Computed values

β-SiC, Na(C) center, charge state +3, off-center Na, free-carrier scattering neglected, defect concentration 1×10²⁰ cm⁻³ / r2SCAN + T-matrix and Boltzmann transport (remark: this method missed its lab check on dopants that give free carriers; the defect's scattering is probably a little low; rough, as an atom is too loosely held to be harmonic) / kL (T = 300 K, boundary scattering length 20 nm): 27.6 W/m-K / kL (T = 300 K, boundary scattering length 100 nm): 57.4 W/m-K / kL (T = 300 K, boundary scattering length 1000 nm): 91.4 W/m-K